Computed values

Task: estimate the r²SCAN+D3(BJ) result for Ga6As3PSb2 [P1] (remark: doubtful: it includes the strain energy of another functional's geometry).
Answer: energy of mixing from Ga3As2Sb and Ga3P2Sb in the Imm2 structure 1.264 meV/atom

Task: estimate the GGA-PBE result for Ga3AsPSb [#1] (remark: doubtful: it includes the strain energy of another functional's geometry).
Answer: energy of mixing from Ga3As2Sb and Ga3P2Sb in the Imm2 structure 1.678 meV/atom